crystal & space group & theory & absorption of a small sphere in water (400 to 700 nm) [μm²/μm³] & absorption of a small sphere in water (700 to 1350 nm) [μm²/μm³] \\
\hline
IrGa$_2$ intermetallic & Pnma & r2SCAN & 9.3 & 5.0 \\
Mg$_4$Ir$_2$Au intermetallic & I4/mmm & r2SCAN & 18 & 5.8 \\
Sc$_2$Zr$_3$Rh$_2$ intermetallic & C2/m & r2SCAN & 16 & 4.8 \\
nickel hafnium antimonide Ni$_2$HfSb & P6$_3$/mmc & r2SCAN & 11 & 5.0 \\
indium tin selenide InSnSe$_2$ & R$\bar{3}$m & r²SCAN+rVV10 & 9.0 & 8.4 \\
Ca4ZnTa3N8 & R-3m & r2SCAN & 6.2 & 13 \\
VWMoRu intermetallic & F$\bar{4}$3m & r2SCAN & 7.5 & 3.5 \\
Hf$_2$Cu$_3$Ga$_4$ intermetallic & Cmce & r2SCAN & 16 & 5.1 \\
samarium manganese oxide SmMn$_7$O$_{12}$ & Im$\bar{3}$ & r²SCAN+U & 11 & 24 \\
titanium gallium nitride Ti$_3$Ga$_2$N & P4$_1$32 & r2SCAN & 12 & 6.1 \\
copper tin antimonide CuSnSb$_2$ & I$\bar{4}$2d & r²SCAN+rVV10 & 14 & 11 \\
Mg4Ag3Au2 & C2/m & r2SCAN & 16 & 2.0 \\
Pd5AgSb & P4/mmm & r2SCAN & 19 & 5.5 \\
ZrTa$_2$W intermetallic & P4/mmm & r2SCAN & 13 & 5.0 \\
Y2Pt6GaB & R-3m & r2SCAN & 15 & 4.7 \\
LaMg2Pd9 & P4/mmm & r2SCAN & 16 & 6.6 \\
rutile NbO$_2$ & P4$_2$/mnm & r2SCAN & 24 & 14 \\
scandium nickel silicide ScNi$_3$Si$_2$ & P6/mmm & r2SCAN & 15 & 6.9 \\
PrAgAl$_2$ intermetallic & R$\bar{3}$m & r2SCAN & 13 & 6.0 \\
Ru$_2$ZrGa intermetallic & P4/mmm & r2SCAN & 8.5 & 6.4 \\
HoAuPb intermetallic & F$\bar{4}$3m & r2SCAN & 12 & 2.0 \\
SrAu$_6$Al intermetallic & P4/mmm & r2SCAN & 31 & 3.1 \\
ScZr$_3$Pd$_{12}$ intermetallic & P4/mmm & r2SCAN & 7.4 & 1.3 \\
LaSc2O2N & P-3m1 & r2SCAN & 45 & 5.6 \\